First-principles data

Task: estimate the r2SCAN+U and HSE06 result for Sr2HfVO6 (C2/m, monoclinic).
Answer: total (electronic + ionic) dielectric constant 47

Task: estimate the hybrid DFT (HSE06) result for the F(1s) photoemission peak of Ca2BiF (P2_1/c, monoclinic).
Answer: core-level-to-VBM binding energy difference 684.90 eV